Calculated properties

ordered Hf0.5Zr0.5O2 (space group Cmmm, #65), substitutional In impurity at the Zr site
functional: DFT (r2SCAN)
nearest-neighbor In-O distance (charge state +1): 2.08 Å
magnitude of the In displacement from its lattice site for defect charge +1: 0.19 Å